DFT results

Compound  System  Method  Remark  Result
gas-phase reaction Pt(MeCp)Me3 + NH3 → PtMe3(NH2) + MeCpH  -  CCSD(T)//PBE0-D3(BJ)  not checked against measurements; the saddle lies below the separated products; the barrier from the reactants' complex may be much higher  ΔH‡ (298 K), one step, relative to separated reactants 118.2 kJ/mol
gas-phase reaction Hf(CH3)2Cp2 + Si(O)(OSiH3)2 → Hf(OSi(OSiH3)2(cyclo[CHCHCHCHCH]))(CH3)2Cp  second reactant: a molecular model of a silanone, which is an Si=O; surface modeled: silica  r2SCAN-D4//ωB97X-D3(BJ)  not checked against measurements  activation enthalpy at 298 K relative to the separated reactants on the singlet surface -13.3 kJ/mol
the gas-phase reaction Zr(NMe2)3(NEt2) → ZrH(NMe2)3 + EtN=CHMe  -  ωB97M(2)//PBE0-D3(BJ)  not checked against measurements; the saddle lies below the separated products  one-step activation enthalpy at 298 K 152.5 kJ/mol
gas-phase reaction CHF3 → CF2 + HF  -  PBE0-D3(BJ)  the same calculation in ωB97M-V missed its lab check on main-group barriers  ΔH‡(298 K), single step 297.5 kJ/mol; Eyring activation entropy at 298 K and 1 bar (single step) 22 J/(mol K)